Computed values

Formula	System	Method	Remark	Activation barrier from the separately adsorbed reactants [eV]
Al(CH$_3$)$_2$* + CuI* → Al(CH$_3$)$_2$I* + Cu* on Al/Cu-terminated θ-CuAl$_2$(101)	-	rev-vdW-DF2	this method missed its lab check	0.25
reaction CH$_3$CH* + O* → CH$_3$C* + OH* on the Ir(100) surface	-	optB88-vdW//rev-vdW-DF2	the same calculation in rev-vdW-DF2 missed its lab check; a lower minimum lies just before the saddle	0.43
step MoO$_2$Cl$_2$* + Al* → MoO$_2$Cl* + AlCl* on Mo(110) with a preadsorbed Al coverage of 14.3 nm⁻²	1.12 nm² cell	rev-vdW-DF2	this method missed its lab check on clean surfaces' barriers; it may split as it lands; the barrier may be too low, as DFT didn't follow the whole path	0.52
the reaction Ru(Me-amd)2(CO)2* + H* → Ru(Me-amd)(CO)2* + HMe-amd* on Al/Ru-terminated RuAl(110)	HMe-amd: N,N'-dimethylacetamidine, Me-amd: N,N'-dimethylacetamidinate	rev-vdW-DF2	this method missed its lab check; only an estimate, as no saddle converged	1.11
the reaction cod* + O* → cyclo[CH2CH2CHCHCH2CHCHCH]* + OH* on Rh(100)	cod: 1,5-cyclooctadiene	r2SCAN+rVV10//rev-vdW-DF2	the same calculation in rev-vdW-DF2 missed its lab check; a lower path, on which other bonds change too, may exist	1.21
reaction ZrCp2Cl2* + H* → ZrCp2Cl* + HCl* on Si-terminated ZrSi2(021) (axes c < a < b)	-	r2SCAN+rVV10//rev-vdW-DF2	the same calculation in rev-vdW-DF2 missed its lab check; a lower path, on which other bonds change too, may exist; the barrier may be far too high, as the path may not begin at the reactant's lowest pose	2.00
the reaction CH2C(O)CHCHCHCH* + O* → CH2C(O)CHCHCHC* + OH* on Pt(111)	-	RPBE//rev-vdW-DF2	-	1.66